DFT results

Formula  Space group  Case  Theory  Remark  Relaxed interlayer distance between layers 1 and 2 from the top [Å]  Relaxed interlayer distance between layers 2 and 3 from the top [Å]  Relaxed interlayer distance between layers 3 and 4 from the top [Å]
nickel monoaluminide  Pm-3m  free-standing (111) slab, 0.74 nm thick,, ordered array of 7.1 oxygen adatoms per nm² on the upper face of 9 atomic layers ending in aluminum on both sides  DFT-r2SCAN  -  0.983  0.494  0.932
molybdenum  Im-3m  free-standing (110) slab, 4.01 nm thick,, number of atomic layers N = 18  DFT-r2SCAN  -  2.125  2.245  2.234
ruthenium monoaluminide  Pm-3m  free-standing (100) slab, 3.13 nm thick,, 21 atomic layers, symmetric Al termination  DFT-r2SCAN  -  1.227  1.565  1.475
gold  Fm-3m  free-standing (100) slab, 1.86 nm thick,, number of atomic layers N = 9  DFT-r2SCAN  -  2.025  2.063  2.067
AlIr  Pm-3m  free-standing (110) slab, 1.48 nm thick,, number of atomic layers N = 7  DFT-r2SCAN  -  2.141  2.109  2.112
titanium mononitride  Fm-3m  free-standing (111) slab, 1.83 nm thick,, 15 atomic layers, symmetric Ti termination  DFT-r2SCAN  magnetic here, unlike the bulk, perhaps spuriously  1.125  1.221  1.251